Task: estimate the PBE0-D3(BJ)//ωB97X-D3(BJ) result for the gas-phase EI fragmentation pathway MoOS2 + e⁻ → MoOS + S⁺ + 2e⁻ (remark: not checked against measurements).
Answer: thermodynamic energy threshold E_thr at 0 K 14.51 eV

Q: What does RPBE on rescaled r2SCAN geometries give for a single C atom inserted into amorphous Ta36Si14N50 (averaged over cells, excluding ZPE) (remark: not checked against measurements; the glass itself settled at a site, which makes this unsure; a learned potential made the glass)?
A: The solution energy at the most stable site (per atom, from diamond) is 0.20 eV.

Task: estimate the r2SCAN ΔSCF result for an O atom (neighbours Zn at 1.95 Å (which has 4 O), Zn at 2.04 Å (4 O), In at 2.10 Å (5 O), In at 2.14 Å (6 O)) in a-InGaZnO (In:Ga:Zn = 1:3:2) (quenched, defect-free, sample ID 2) (remark: not checked against measurements; a learned potential made the glass).
Answer: ΔE_B(O 1s) with respect to the pristine-film O average -0.41 eV

Q: What does HSE06 on r2SCAN geometries give for an O atom (bonded to 1 In and 2 Ga; 3.37 Å from the defect) at interstitial H (charge -1; as a hydroxyl; nearest metals In at 2.5 Å, In at 2.6 Å, In at 2.6 Å, Ga at 2.9 Å and In at 3.0 Å) in amorphous In-Ga-Zn oxide (In:Ga:Zn = 1:2:1) (remark: such values missed their lab check; a learned potential made the glass; it may ionize in a larger cell; metals trap two of the electrons, and in HSE06 such forms are almost never as stable as charge +1; includes a lasting rearrangement of the glass)?
A: The C_Q (e²qQ/h) of ¹⁷O is -4.45 MHz.

Q: What does HSE06 on r2SCAN+rVV10 geometries give for w-Al0.67Sc0.33N:Gd with Gd at 4.17% of cation sites (fully relaxed, single Al30Sc16Gd2N48 SQS) (remark: this method missed its lab check; 4f levels left out)?
A: The computed band gap (counting any defect levels) is 4.43 eV.

Task: estimate the PBEsol (partly with r2SCAN force constants) + T-matrix and Boltzmann transport result for Li at the In position (LiIn) in ZnInGaO4 (No. 160) (ordered cell, q = -2, no phonon-electron scattering, isotropic average) (remark: the same calculation in r2SCAN missed its lab check on dopants that give free carriers; the defect's scattering is probably a little low; the real, disordered material conducts heat much less well; rough, as an atom is too loosely held to be harmonic).
Answer: k_L (300 K, defect conc. 1e17 cm⁻³) 23.2 W/m-K, lattice component of the thermal conductivity at 300 K with 1 × 10¹⁸ defects per cm³ 23.1 W/m-K, phononic thermal conductivity at 300 K with 1 × 10¹⁹ defects per cubic centimetre 22.5 W/m-K, k_ph (300 K, defect conc. 1e20 cm⁻³) 18.4 W/m-K and lattice thermal conductivity (LTC) with 1 × 10^21 defects/cm^3 at T = 300 K 9.46 W/m-K

Task: estimate the ωB97M-V//ωB97X-D3(BJ) result for cleavage of the Ti(SH)3–SH bond in gas-phase Ti(SH)4 (remark: not checked against measurements; unsure, as CCSD(T) disagrees).
Answer: 0 K bond dissociation energy 2.83 eV

Q: What does rev-vdW-DF2 give for an ordered monolayer of the carboxylic acid C9H18O2 (R-COOH → RCOO* + ½ H2, R = octyl) on pristine Co(0001) (packing density 4.76 molecules/nm², 1 per supercell) (remark: not checked against measurements; uncertain by about 0.2 μB)?
A: The m_spin(coated FM slab) − m_spin(uncoated FM slab) is -0.1 μB per molecule.

Q: What does transition-state theory on optB88-vdW//r2SCAN+rVV10 give for the reaction O-H* + Si(nPr)(OMe)3 → O-Si(nPr)(OMe)2* + MeOH (Si(nPr)(OMe)3 = trimethoxy(propyl)silane) on amorphous TiO2 with 4.1 OH per nm² (1.46 nm² cell, gas at 10 Pa) (remark: r2SCAN+rVV10 missed its lab check on sticking probabilities; one patch of a glass that a learned potential made; the saddle covers only part of the step; the saddle may be that of another motion; with estimated vibrations)?
A: The log10 of the net rate per site in s⁻¹ at 150 °C, for this reaction in the absence of competing ones is 3.4, the log10 of the net rate per site in s⁻¹ at 250 °C, for this reaction in the absence of competing ones is 2.1, the log10 of the net rate per site in s⁻¹ at 350 °C, for this reaction in the absence of competing ones is 0.9 and the log10 of the net rate per site in s⁻¹ at 450 °C, for this reaction in the absence of competing ones is 0.0.

Task: estimate the GGA-PBEsol result for randomly placed interstitial N atoms in Rh (No. 225) (c = 5.8/100 per lattice site).
Answer: typical spacing from one nitrogen atom to the closest other nitrogen atom 3.55 angstrom, typical separation of N from its nearest Rh neighbour 1.97 angstrom and typical spacing from one rhodium atom to the closest other rhodium atom 2.63 angstrom

Task: estimate the dielectric-dependent range-separated hybrid r2SCAN result for an adatom of O on free-standing monolayer WSe2 (2H) under 4% biaxial tension (remark: a charge is only barely stable).
Answer: stable charge state at midgap Fermi level 0.00 e, largest stable q (signed) 1 e and lowest thermodynamically stable charge state -1 e

Task: estimate the transition-state theory on HSE06-D3(BJ)//r2SCAN+rVV10 result for the reaction [C11H19O2]* + HfCl4 → Cl* + [C11H19O2]HfCl3 at a full inhibitor layer of 2,2,6,6-tetramethyl-3,5-heptanedione (enol) (bound by Hthd + OH* → C11H19O2* + H2O; 1.4 per nm²) on amorphous SiO2 with 4.1 OH/nm² (1.45 nm² supercell, gas pressure 10 Pa) (remark: not checked against measurements; an unconfirmed saddle; one patch of a glass that a learned potential made; the reference layer relaxed to a lower form; the slab has a lower form; with estimated vibrations).
Answer: log k (base 10, k in s⁻¹) for the surface reaction from the adsorbed state at 250 °C -9.8

Q: What does ωB97X-D3(BJ) give for gaseous AlMe2(OtBu)⁺ (doublet, cation of: (tert-butoxo)dimethylaluminium)?
A: The maximum Hirshfeld spin population on a single CH3 ligand is 0.68 and the OtBu Hirshfeld spin population is 0.07.

Task: estimate the HSE result for the Sn-vacancy defect in suspended monolayer SnS with the puckered, black-phosphorus-like structure (remark: one charge is never the lowest in HSE06 (negative U); such values missed their lab check).
Answer: double acceptor level (−/2−) above E_v 1.00 eV, double acceptor level (−/2−) below E_c 1.23 eV and (-1/-2) charge transition level relative to the vacuum level -4.21 eV

Q: What does transition-state theory on r2SCAN+rVV10 give for the reaction MoCl5 → MoCl4* + Cl* at a full inhibitor layer of aniline (bound by aniline + OH* → C6H6N* + H2O; 3.6 per nm²), less one molecule per cell, on wurtzite CoO(0001) with 5.7 bridging OH per nm² (a model of cobalt's native oxide) (1.40 nm² cell, gas at 10 Pa) (remark: not checked against measurements; a higher saddle may lie on the way; a product has no bond to the surface, and might desorb; from a constrained structure, not a true saddle; its electronic state is in doubt; with estimated vibrations)?
A: The log10 of the net rate per site in s⁻¹ at 250 °C, for this reaction in the absence of competing ones is 4.1 and the log10 of the net rate per site in s⁻¹ at 400 °C, for this reaction in the absence of competing ones is 4.1.

Task: estimate the HISS result for the vacancy (VSi) in diamond cubic Si (No. 227) (spin magnetic moments of 0 and 1 μB in charge states +2 and +1, respectively) (remark: may be wrong, to judge by measurements; such values missed their lab check).
Answer: vertical transition energy for radiative electron capture, initial charge state +2 1.14 eV, vertical optical transition energy for electron ionization at q = +1 1.35 eV, photon energy of vertical emission on hole capture at charge +1, if radiative 0.07 eV and vertical valence-band-to-defect transition energy, initial charge +2 0.28 eV

Q: What does RPBE ΔSCF on r2SCAN+rVV10 geometries give for a C atom (in C9H17HfN2; bonded to 3 H and N; one of 4 alike) of reacted HfCp(NMe2)3 (split into C9H17HfN2 (on Mo and O) and C2H6N (on Mo)) on Mo(110), with half a layer of O in threefold hollows (2×1) (coverage 0.89 per nm²) (remark: not checked against measurements; other products may be lower)?
A: The C 1s binding energy shift with respect to C bound to 3 H and one N in gaseous CpHf(NMe2)3 after addition of the adsorbate-free surface's work function is -0.63 eV.

Q: What does r²SCAN give for monoclinic (P21/c) ZrO2 with Ce on 6.25% of the cation sites (clamped to the polar phase's (001) plane at -2% biaxial strain, in its own lowest orientation, one quasi-random Zr30Ce2O64 cell) (remark: not checked against measurements)?
A: The total energy difference with respect to the Pca2_1 ferroelectric film is -26.3 meV per formula unit.

Task: estimate the LAK on r2SCAN geometries result for Si-substituted GaAs (F-43m, 1.56% Si occupancy on the As site, 3.4×10²⁰ cm⁻³) (neutral dopants arranged periodically, fixed undoped r2SCAN cell, without spin-orbit interaction) (remark: not checked against measurements).
Answer: penetration of the Fermi level into the valence band 0.137 eV and Fermi level position below the conduction band minimum 1.525 eV

Q: What does one-shot HSE06 on r2SCAN+rVV10 orbitals and geometries give for a free-standing HfO2 slab (parent phase: monoclinic P21/c, orientation: (111), cation layers: 8) (exchange of one O for 2 F on both faces, 4 per face per 49 Å² cell) (remark: not checked against measurements; the k-mesh can miss a band edge)?
A: The bulk-referenced electron affinity (average of the two surfaces) is 4.94 eV.

Task: estimate the CCSD(T)//PBE0-D3(BJ) result for the gas-phase reaction Rh(EtCp)(chd) + H2 → RhH(chd) + EtCpH (chd: 1,3-cyclohexadiene) (remark: not checked against measurements).
Answer: enthalpy of reaction at 298 K 259.3 kJ mol⁻¹

Q: What does HSE give for Fe at the In position (FeIn) in bixbyite In2O3 (No. 206) (most stable geometry for each charge state) (remark: the supercell may bias an open shell's anisotropy; not checked against measurements)?
A: The shift of the defect formation energy on -1.5% hydrostatic volume change, q = +1, Fermi level pinned at the valence band maximum is -128 meV, the shift of the defect formation energy on +1.5% hydrostatic volume change, q = +1, Fermi level pinned at the valence band maximum is 118 meV, the formation energy shift for q = +1 at E_F = E_V under -2% in-plane biaxial strain on (001), energetically preferred orientation is -159 meV, the formation energy shift for q = +1 at E_F = E_V under +2% in-plane biaxial strain on (001), energetically preferred orientation is 161 meV, the change in defect formation energy at -1% strain under uniaxial stress along [110] for charge state +1, most favorable orientation, Fermi level at the VBM is -76 meV and the change in defect formation energy at +1% strain under uniaxial stress along [110] for charge state +1, most favorable orientation, Fermi level at the VBM is -22 meV.

Q: What does HSE give for an O vacancy near the amorphous-Al2O3/bixbyite-In2O3(001) interface (a-Al2O3 side of interface 1, d = 1.2 Å) (remark: one site in one model; shallow levels aren't counted; a lower structure may be missing)?
A: The equilibrium charge state at any Fermi energy within the band gap of bixbyite-phase In2O3 is 2 e.

Q: What does r2SCAN+rVV10//rev-vdW-DF2 give for the H-transfer step from adsorbed WHO2Cl to the W(110) surface, WHO2Cl* → WO2Cl* + H* (remark: this method puts whole depositions too far uphill)?
A: The reaction energy with each species adsorbed separately is -0.62 eV.

Task: estimate the r2SCAN+rVV10 result for the ligand transfer F* + AlCl(CH3)2 → Cl* + AlF(CH3)2, which hands Cl to a top Ga atom (originally bonded to 3 F and 2 O; already with 2 Cl in place of as many F) on F-terminated β-Ga2O3(010) (11.6 F/nm²) (1.37 nm² surface cell) (remark: this method missed its lab check on barriers; a higher saddle may lie on the way; other bonds change too; the ligand ends on another atom; the surface is metastable, as it has a lower form).
Answer: overall activation energy with desorption included, taken as the largest climb from any state to a later one 1.62 eV

Task: estimate the ωB97M-V/SMD//B3LYP-D4 result for the second intermediate along the NH3-mediated Si–N hydrolysis pathway of an aqueous Si(NH2)3-NH2 cluster representing Si3N4 (3 further explicit waters, etchant at 1 mol/L, associative path; at this point: adduct).
Answer: Si–N(leaving group) Wiberg bond index 0.69, IAO partial charge of the central Si 1.71 e, IAO atomic charge on the departing N atom -1.00 e and Wiberg bond order of the new Si–O bond 0.58

Q: What does r2SCAN + transition-state theory with a kT/h prefactor give for an N dangling bond (backed by two Si) near the interface of Si3N4 on the polar faces of Al0.25Ga0.75N (3.3 Å into the amorphous Si3N4 from interface 1, the metal face, (0001), of Al0.25Ga0.75N against Si3N4, total charge 0, reaction: N-H + H′2 → N-H′ + HH′) (remark: one path at one site in one model; not checked against measurements)?
A: The base-10 logarithm of the zero-point-corrected forward rate in s⁻¹ at 125 °C is -10.3, the base-10 logarithm of the zero-point-corrected forward rate in s⁻¹ at 400 °C is -0.6, the log10 k_−1 (k_−1 in s⁻¹, reverse step, ZPE-corrected) at 125 °C is -10.3 and the log10 k_−1 (k_−1 in s⁻¹, reverse step, ZPE-corrected) at 400 °C is -0.6.

Q: What does r2SCAN ΔSCF on r2SCAN+rVV10 geometries give for a Mo atom (bonded to 5 Cl, and to 3 Cu of the surface) of intact adsorbed MoCl5 on bare Cu(111) (coverage 1.14 per nm²) (remark: its lab check passed, but had no case like this; its calibration, in a metal, may not carry over; about the mean of a spin-split line; may include a change of magnetic state; less sure for a transition metal in a compound)?
A: The binding energy E_b of the molybdenum 3d5/2 level with respect to the Fermi energy after calibration to one experimental line is 228.62 eV.

Q: What does scalar-relativistic Hartree-Fock give for the beryllium–silicon neutral-atom pair in isolation (spin-polarized (unrestricted), lowest state found) (remark: unlike r2SCAN's)?
A: The 2M_S at R = 0.6 Å is 2, the 2M_S at R = 1.1 Å is 2, the 2M_S at R = 1.5 Å is 4 and the 2M_S at R = 1.6 Å is 4.

Q: What does optB88-vdW//rev-vdW-DF2 give for CH2NH2* decomposition to CH2NH* + H* on the Si termination of C49-TiSi2(021) in the a < c < b cell setting (remark: not checked against measurements; the surface itself rearranges)?
A: The reaction energy with each species adsorbed separately is 0.05 eV.

Task: estimate the r²SCAN result for Cl substituting for Co at the coincidence interface of Si-terminated CoSi2(111) with N-terminated wurtzite AlN(000-1) (most favorable segregation site, 1 solute per 1.10 nm², supercell with 9:13 surface cells, rotation angle 13.9°, in-plane strains in AlN of 0.7% and 0.7%) (remark: an idealized interface, with no sites tried inside the AlN).
Answer: nearest Si neighbor distance of the Cl solute 2.27 angstrom, nearest N neighbor distance of the Cl solute 2.84 angstrom, Q_Bader(Cl solute) -0.85 e and Cl solute Voronoi volume 18.0 Å³

Task: estimate the r2SCAN molecular dynamics result for a recoiling Ge atom in Ge (Fd-3m) (bonded to 4 Ge, 144-atom cell at 0 K, kicked along [-1 -0.52 -0.09], 43° from pointing at a bonded neighbour, on a line that passes 1.2 Å from the Ge atom 3.8 Å ahead, one trajectory after a recoil of 17.2 eV).
Answer: PKA kinetic energy at t = 6.33 fs 16.20 eV, PKA kinetic energy at t = 8.05 fs 15.62 eV, PKA kinetic energy at t = 11.58 fs 14.19 eV, PKA kinetic energy at t = 19.24 fs 11.37 eV, PKA kinetic energy at t = 27.63 fs 10.16 eV and PKA kinetic energy at t = 41.17 fs 7.90 eV